First-principles data

## La3Li4Sb4(121) surface in Immm, #71
r2SCAN+rVV10 results
work function Φ: 3.11 eV

## Al2Ca3O6 in R3c, #161
hybrid DFT (HSE06) results
calculated band gap: 5.59 eV

## Hf2O in P-31m, #162
DFT (r2SCAN) results
heat of formation: -1.93 eV/atom

## Ga3IrY3 in Cmcm, #63, wavelength: 633, thickness: 10
DFT (r2SCAN) results
minimum principal-axis plasma energy ħω_p,min: 2.09 eV
ratio of the second-largest to the largest principal plasma energy: 0.69
reflectivity at 633 nm: 53 %
LSPR quality factor −ε′/ε″ (λ = 633 nm): 0.20
L*: 75
CIELAB a*: 2

## Ni5Li2Si in Pbam, #55
DFT (r2SCAN) results
calculated band gap: 0.00 eV

## TaTl3O4(001) surface in Imm2, #44
DFT (r2SCAN) results
specific surface energy: 0.30 J m-2

## Li3AgGe in R3m
r2SCAN+rVV10 results
unscreened plasma frequency along a: 5.88 eV
ħω_p,b: 5.88 eV
c-axis plasma energy ħω_p: 3.90 eV
maximum plasma frequency over all directions: 5.88 eV

## Sc4Te3 in I-43d, #220
DFT (r2SCAN) results
net magnetic moment μ: 0.00 Bohr magnetons per atom

## Nb3Tl2Se6 in R32, #155
DFT (r2SCAN) results
heat of formation: -0.94 eV/atom

## Ga5Zr4(301) surface in I4/mmm, #139
DFT (r2SCAN) results
work function Φ: 4.26 eV

## Fe3Al2Ge in P63/mmc
DFT (r2SCAN) results
max. atomic moment: 2.31 μB
volume magnetization μ0M: 0.00 T
absolute spin polarisation at the Fermi level: 0.00 %
magnetic energy difference ΔE = E_other − EFM (lowest-energy other order): -54 meV per magnetic atom

## Hg4SrCs in P6/mmm, #191
linear response in PBEsol results
λ: 0.55

## Sr2SCl2 in R-3m, #166
r2SCAN+rVV10 results
lattice thermal conductivity along the most conductive direction at room temperature (BTE, r2SCAN): 4.71 W m⁻¹ K⁻¹

## RhDySr3O6 in R-3c, #167
BSE on r2SCAN results
O K-edge linear dichroism: 0.65 Mb
redshift of the first oxygen K-edge peak from the conduction band onset by the Bethe-Salpeter equation: 2.2 eV

## SnV2C MAX phase, wavelength: 555, thickness: 200
PBEsol, from the optical spectrum results
intraband plasma frequency: 4.71 eV

## Ba5AlI4 in I4/m
DFT (r2SCAN) results
spin polarization of the current (negative for minority spin): 0.00 %
minimum plasma frequency over all directions: 1.64 eV
maximum plasma frequency over all directions: 2.05 eV
ρλ product: 63.0 10⁻¹⁶ Ω m²
best-axis resistivity scaling figure of merit ρ0 × λ: 50.1 10⁻¹⁶ Ω m²
resistivity–mean free path product along the least favorable axis: 72.3 10⁻¹⁶ Ω m²

## Ti3W2O12 in Pbcn
hybrid DFT (HSE06) results
calculated smallest valence-to-conduction band separation at the same k-point: 3.87 eV
calculated density: 4.18 g/cm^3
energy above the convex hull of competing phases: 77 meV atom⁻¹

## VCrO4 in C2/m, #12
r2SCAN+U results
net magnetic moment μ: 0.50 Bohr magnetons per atom

## olivine-type Mg2GeSe4
strained cells' stresses (r2SCAN+rVV10) results
longitudinal elastic constant cl (input to AMSET): 85 GPa

## CuAg2AsSe4 in I-4, #82
PBEsol with ACBN0's U's results
bandgap calculated with ACBN0: 0.07 eV

## Ag2SiS3(001) surface in P2_1/c, #14
r2SCAN+rVV10 results
E_vac − E_VBM: 5.74 eV

## Ag2ZnSnS4 in I-42m
r2SCAN+rVV10 results
frequency of the most intense infrared-active mode: 326 cm⁻¹
band strength A of the most intense infrared absorption: 596 km/mol per formula unit
total integrated infrared absorption intensity per unit volume: 10.43 km/mol per Å³
fraction of the total IR intensity in the strongest line: 32 %
maximum zone-center phonon frequency without the nonanalytic correction: 344 cm⁻¹

## Ba2VCl6 in P21/c
hybrid DFT (HSE06) results
remark: without scattering by spins
lattice thermal conductivity κa at room temperature (Boltzmann transport, HSE06 hybrid functional): 0.65 W m⁻¹ K⁻¹
κ_lat along the b axis at room temperature from the phonon Boltzmann equation in HSE06: 0.86 W m⁻¹ K⁻¹
κL along c at room temperature (HSE06, phonon BTE): 0.78 W m⁻¹ K⁻¹
Tr(κL)/3 of the isotope-pure crystal at room temperature from the phonon Boltzmann equation with HSE06: 0.79 W m⁻¹ K⁻¹
lattice contribution to the thermal conductivity at room temperature, maximum over all directions (Boltzmann transport, HSE06): 0.86 W m⁻¹ K⁻¹

## InSbS3 in Pnma, #62
hybrid DFT (HSE06) results
calculated smallest valence-to-conduction band separation at the same k-point: 2.27 eV